When HfSi5C6 [P3m1] is calculated with PBE+rVV10L (remark: doubtful: it includes the strain energy of another functional's geometry), the E<sub>form</sub> is -0.16 eV per atom. When 4H-SiC [#186] (+1.6% equibiaxial strain in (11-20), other strain components zero) is calculated with hybrid DFT (HSE06), the calculated minimum vertical band gap is 4.289 eV. When unstrained SiC (cubic, F-43m) is measured, the smallest direct gap is 6.0 eV (300 K). When MnPd<sub>3</sub>Rb<sub>2</sub>O<sub>6</sub> [#166] is calculated with PBE+U, the E<sub>form</sub> is -1.39 eV per atom. We ran DFT (r2SCAN) on Pb<sub>13</sub>Si<sub>3</sub> [#156] and found that its mean density of states in a window of roughly ±0.4 eV centred on E<sub>F</sub> is 0.351 states/eV per atom. When rock-salt TiN [Fm-3m] is calculated with PET-OMAD-S (machine-learned potential), the polycrystalline shear modulus in the Voigt-Reuss-Hill approximation is 167.0 GPa, the Hill-averaged Young's modulus is 418.8 GPa, the elastic constant C<sub>11</sub> is 595.5 GPa, the elastic constant C<sub>12</sub> is 127.5 GPa, the elastic constant C<sub>44</sub> is 132.9 GPa and the VRH Poisson's ratio is 0.254. Experiment gives it a shear modulus of 192 GPa (cubic), a Young's modulus of 450 GPa (298 K), a C11 of 625 GPa (cubic), a C12 of 165 GPa (cubic), a C44 of 163 GPa (cubic) and a Poisson's ratio of 0.19 (polycrystal, 298 K). We ran DFT (PBE) on trigonal Cr<sub>2</sub>NaK<sub>3</sub>O<sub>8</sub> and found that its calculated minimum vertical band gap is 2.979 eV. We ran DFT (LDA) on a freestanding sheet of Bi<sub>2</sub>ZnTe<sub>4</sub> (both in-plane lattice constants changed by +2.4%) and found that its electron affinity (EA) is 4.69 eV. We ran DFT (PBE) on a sheet of Zn2NBr (+2% biaxial strain in its plane) (remark: doubtful) and found that its electron affinity (EA) is 3.83 eV. When Sc3RhCo2Sn3 [P-62m] is calculated with DFT (PBE), the total magnetic moment per atom is 0.07 Bohr magnetons per atom. When Pd4GeSi3 [Pm] is calculated with DFT (PBEsol), the volume per atom is 14.9 Å³ per atom. We ran SevenNet-0+D3(BJ) (machine-learned potential) on ordered GaSe<sub>0.75</sub>S<sub>0.25</sub> [#156] and found that its volume per atom is 24.0 Å³ per atom. When ordered Na<sub>2</sub>S<sub>0.5</sub>Se<sub>0.5</sub> [#38] is calculated with DFT (PBE), the reciprocal of the direction-averaged inverse hole effective mass is 0.476 m₀. We ran DFT (PBE) on orthorhombic Bi<sub>2</sub>SiO<sub>5</sub> [#36] and found that its longest O–X distance (X = first-shell neighbor) is 2.317 angstrom. When AlGaAg<sub>2</sub>S<sub>4</sub> [#39] is calculated with HSEsol, the calculated band-gap energy is 1.30 eV. When rock-salt NaBr [Fm-3m] (+0.75% biaxial strain in the (111) plane) is calculated with hybrid DFT (HSE06), the calculated band-gap energy is 5.13 eV. Experimentally, unstrained NaBr (NaCl structure, Fm-3m) has a band gap of 7.5 eV. When Bi<sub>3</sub>Sr<sub>2</sub>Na<sub>5</sub> [#139] is calculated with PET-OMat-S (machine-learned potential), the lowest zone-centre optic mode frequency (negative when imaginary) is 16.68 1/cm.